First-principles data

With HSE06@PBE, we obtain for Cs<sub>2</sub>Ba<sub>2</sub>Cl<sub>3</sub>I<sub>3</sub> (Pmmm, #47) (with the lattice vectors of Cs<sub>2</sub>Pb<sub>2</sub>Cl<sub>3</sub>I<sub>3</sub>) a computed direct band gap of 4.629 eV.
Calculations on MgZnSe<sub>2</sub> (P3m1, #156) (under uniaxial strain of +0.5% in the [1-100] direction) with DFT (PBE) yield a total energy per atom referenced to zero strain of 0.091 meV atom⁻¹ and a uniaxial stress σ (positive in tension) of 0.277 GPa.
Calculations on ilmenite-type magnesium metasilicate (biaxially strained by +3% in the (0001) plane) with DFT (r2SCAN) yield a total energy per atom referenced to zero strain of 27.20 meV atom⁻¹ and a direction-averaged in-plane stress σ<sub>ip</sub> (positive for tension) of 15.86 GPa.
Calculations on Ta<sub>2</sub>NbN<sub>3</sub> (P-62m, #189) with DFT (r2SCAN) yield a density of states within about 0.2 eV of the Fermi energy of 0.108 states/eV per atom.
With DFT (PBE), we obtain for ScAlN<sub>2</sub> (R-3m, #166) a computed bandgap energy of 0.55 eV.
Calculations on ilmenite-type zinc tin trioxide (R-3, #148) (biaxially strained by +3% in the (0001) plane) with DFT (PBEsol) yield a hole effective mass (harmonic mean over directions) of 2.675 m_e, a total energy per atom referenced to zero strain of 21.10 meV atom⁻¹ and a direction-averaged in-plane stress σ<sub>ip</sub> (positive for tension) of 9.780 GPa.
With DFT (PBEsol), we obtain for a two-dimensional (2D) nanosheet of CdNi<sub>2</sub>Cl<sub>6</sub> a conduction band minimum below the vacuum level of 5.42 eV.
With DFT (PBE), we obtain for GaAl<sub>3</sub>N<sub>4</sub> (P-43m, #215) (-3% (001) biaxial strain, out-of-plane dimension fixed) a total energy per atom referenced to zero strain of 28.86 meV atom⁻¹ and a direction-averaged in-plane stress σ<sub>ip</sub> (positive for tension) of -14.49 GPa.
With DFT (r2SCAN), we obtain for Ge<sub>8</sub>S<sub>2</sub>Se<sub>5</sub>Te (Pm, #6) (remark: doubtful: it includes the strain energy of another functional's geometry) a formation energy of -0.17 eV per atom.
With r2SCAN+rVV10, we obtain for ZrSi2 (Fm-3m) (remark: doubtful: it includes the strain energy of another functional's geometry) an energy per atom referenced to the Cmcm structure of 930.3 meV atom⁻¹.
Calculations on Rb<sub>3</sub>Cr<sub>2</sub>O<sub>2</sub>F<sub>7</sub> (C2/c, #15) with PBE+U yield a formation energy of -2.71 eV per atom.
With GFN1-xTB (tight binding), we obtain for TiMoS3 (P21/m) (-2.25% biaxial strain in the (001) plane) (remark: doubtful: it relaxed to a cell whose proportions differ from the given one's by over 8%) a computed bandgap energy of 0.00 eV.